According to DFT (r2SCAN), the As2 Hf1 O8 Sr1(101) surface [C2/m, No. 12] has a surface energy of 0.63 J/m².

At the DFT (r2SCAN) level, the B2 Bi1 Ga1 O6(10-14) surface [R-3, No. 148] shows a surface energy of 0.55 J/m².

According to DFT (r2SCAN), the O8 V2 Zn3(100) surface [P21/c, No. 14] has a surface energy of 0.59 J/m².

At the DFT (r2SCAN) level, the B1 Co2 Pt6(111) surface [Fm-3m, No. 225] shows a surface energy of 1.70 J/m².

At the r²SCAN+rVV10 level, the Nd1 Ni1 Sc1(001) surface [Pnma, No. 62] (no spin) shows a surface energy of 1.28 J/m².

At the DFT (r2SCAN) level, the Ge1 Pt8 Rh3(0001) surface [P-3m1, No. 164] shows a surface energy of 1.47 J/m².

According to DFT (r2SCAN), the (11-21) surface of CaLa2Ga6 [P6/mmm] has a surface energy of 0.95 J/m².

According to DFT (r2SCAN), the Cu1 K1 Se2(100) surface [P4/mbm, No. 127] has a surface energy of 0.22 J/m².

At the DFT (r2SCAN) level, the La1 O6 Ru2 Sr1(100) surface [Pmn21, No. 31] shows a surface energy of 1.39 J/m².

According to r²SCAN+rVV10, the (102) surface of MgZnHfS4 [P4122] has a surface energy of 0.84 J/m².

At the DFT (r2SCAN) level, the As3 Cu2 Hf1 Sc1(01-18) surface [R3m, No. 160] shows a surface energy of 0.71 J/m².

According to DFT (r2SCAN), the Al4 Au2 Co1 Os2(001) surface [I4/mmm, No. 139] has a surface energy of 1.14 J/m².

According to DFT (r2SCAN), the La6 N8 Ta1(311) surface [Fm-3m, No. 225] has a surface energy of 0.76 J/m².

At the DFT (r2SCAN) level, the Na1 O3 Pa1(100) surface [Pnma, No. 62] shows a surface energy of 1.11 J/m².

At the DFT (r2SCAN) level, the B1 Be2 Li1 O4(110) surface [Pc, No. 7] (remark: may be polar) shows a surface energy of 1.32 J/m².

According to DFT (r2SCAN), the Cs1 Cu2 Te4 V1(100) surface [Pma2, No. 28] (remark: may be polar) has a surface energy of 0.32 J/m².

At the DFT (r2SCAN) level, the (110) surface of Pt4Ge [Cmmm] shows a surface energy of 1.50 J/m².

At the DFT (r2SCAN) level, the La2 O9 W2(110) surface [P21/c, No. 14] shows a surface energy of 0.90 J/m².

At the DFT (r2SCAN) level, the Mo1 N6 W3(001) surface [P21, No. 4] shows a surface energy of 1.69 J/m².

According to r²SCAN+D4, the Ge2 O6 Te1(0001) surface [P31m, No. 157] (remark: may be polar) has a surface energy of 1.03 J/m².

At the DFT (r2SCAN) level, the As15 Ga15 Mn1 Te1(10-11) surface [R3m, No. 160] shows a surface energy of 0.65 J/m².

At the r²SCAN+rVV10 level, the Ge4 Se3 Te1(21-31) surface [R3m, No. 160] (remark: perhaps lowered by a distortion) shows a surface energy of 0.40 J/m².

At the r²SCAN+rVV10 level, the La5 N4 O1(310) surface [I4/m, No. 87] shows a surface energy of 0.90 J/m².

According to r²SCAN+rVV10, the Al1 Cu1 S2(11-20) surface [P3m1, No. 156] has a surface energy of 0.59 J/m².

At the DFT (r2SCAN) level, the (11-21) surface of Nd3BeAlS7 [P63] shows a surface energy of 0.63 J/m².

According to r²SCAN+rVV10, the I1 Sb1(100) surface [C2/m, No. 12] has a surface energy of 0.13 J/m².

At the r²SCAN+rVV10 level, the (010) surface of CuInZrSe3 [Cmcm] (another cut) (remark: may be polar) shows a surface energy of 0.51 J/m².

According to DFT (r2SCAN), the K2 O1 Pb1 Te1(111) surface [P-1, No. 2] has a surface energy of 0.20 J/m².

At the DFT (r2SCAN) level, the La1 Li3 N2(211) surface [I-42d, No. 122] (remark: perhaps lowered by a distortion) shows a surface energy of 0.31 J/m².

According to r²SCAN+rVV10, the (301) surface of KLi2VTe4 [I-42m] (remark: perhaps lowered by a distortion) has a surface energy of 0.28 J/m².

According to r²SCAN+rVV10, the As4 Cd1 Mg1 Sn2(001) surface [I-4, No. 82] has a surface energy of 0.82 J/m².

At the DFT (PBEsol) level, the (10-10) surface of Pr3Si2 [R-3] shows a surface energy of 1.00 J/m².